RhAl (CsCl prototype), Σ3 (112)[1-10] symmetric tilt grain boundary, P on Rh site, most stable site, one solute atom per 0.87 nm² by DFT (r2SCAN) → distance from the P solute to the nearest Rh atom 2.31 angstrom, distance from the P solute to the nearest Al atom 2.57 angstrom, Bader charge on the P solute atom -1.33 e, Voronoi polyhedral volume of the P solute atom 14.1 Å^3